First-principles data

- isolated slab with 6 metal-atom layers built from bulk P21/c HfO₂ in the (-111) orientation, after adsorption of 2 H₂O per 44 Å² on each of the two surfaces: r2SCAN+rVV10 (remark: not checked against measurements) mean bond length of O bound to 3 cations (at the surface) 2.12 Å, mean Bader charge of O bound to 3 cations (at the surface) -1.32 e, mean bond length of O bound to 4 cations (at the surface) 2.17 Å, mean Bader charge of O bound to 4 cations (at the surface) -1.35 e, mean bond length of OH bound to 1 cation (at the surface) 2.09 Å, mean Bader charge of OH bound to 1 cation (at the surface) -0.69 e
- free-standing La₂O₃ (0001) thin film of 4 cation layers (hexagonal, P-3m1), planes indexed in a 3.9 × 3.9 × 6.1 Å lattice, strained by -2% along both in-plane axes, bare surfaces: r2SCAN+rVV10 (remark: not checked against measurements) mean bond length of O bound to 3 cations (at the surface) 2.32 Å, mean Bader charge of O bound to 3 cations (at the surface) -1.36 e